DFT results

Formula	Space group	Theory	Result
PuRuB2	Pnma	r2SCAN	states at Fermi level with spin-orbit coupling 0.44 per eV per atom
intermetallic La12Rh6Sn	No. 204	r2SCAN	states at Fermi level with spin-orbit coupling 0.68 per eV per atom
ordered Hf2.5Zr0.5Fe2	No. 123	r2SCAN	states at Fermi level with spin-orbit coupling 0.67 per eV per atom; cohesive energy with spin-orbit coupling 5.50 eV/atom
intermetallic MgNiPtZn	No. 119	r2SCAN	states at Fermi level with spin-orbit coupling 0.29 per eV per atom; cohesive energy with spin-orbit coupling 3.71 eV/atom